| Crystal | Case | Theory | Remark | Log10 of the Eyring rate per bond in s⁻¹ (80 °C, 1 mol/L of etchant) | Log10 of the Eyring rate per bond in s⁻¹ (160 °C, 1 mol/L of etchant) |
|---|---|---|---|---|---|
| H3O⁺-mediated In–P bond hydrolysis in In(OH)2(H2O)–PH2 (InP cluster model) in aqueous solution | 2 further explicit waters, etchant at 1 mol/L, hydrolysis | PBE0-D3(BJ)/SMD//B3LYP-D4 | this method missed its lab check; the change with temperature is unreliable; the metal has fewer neighbors than in many solids, so may react far more easily than its film; the metal may hold too few waters; ωB97M-V's barriers on metals are below measured ones | 2.1 | 3.9 |